With r2SCAN, we obtain for the (010) surface of Y6CSe5 (space group C2/m) (5.9 Å film) a density of states within about 0.2 eV of the Fermi energy of 0.651 states/eV per atom.